First-principles data

Pu2Pt2In [P4/mbm, No. 127], (100) surface, 3.8 Å film
functional: r2SCAN+SOC
remark: not the ground state; doubtful: it includes the strain energy of another functional's geometry
surface energy σ: 1.26 J m⁻²

SrOs2O6 [P-31m, No. 162]
functional: PBEsol
a-axis length: 5.314 Å
lattice parameter c: 5.106 Å
crystal density: 7.501 g/cc
average nearest-neighbor distance: 2.017 Å